Computed values

compound; case; functional; remark; energy of the initial state relative to the neutral site alone and H2O in the gas [eV]
O vacancy near the o-HfO2(100)/a-SiO2 interface; 5.0 Å into the amorphous SiO2 from interface 1, total charge 0, reaction: Si-Si + H2O → Si-OH + H-Si; RPBE; "one path at one site in one model; may include a change elsewhere in the stack; the start differs between HSE06 and r2SCAN; not checked against measurements"; 0.09
O-vacancy defect near the interface of an amorphous Al2O3 film on amorphous SiO2; 0.9 Å into the amorphous SiO2 from interface 1, total charge 0, reaction: Si-Si + H2O → Si-OH + H-Si; r2SCAN+rVV10; "one path at one site in one model; an end point may not be fully relaxed; not checked against measurements"; -0.54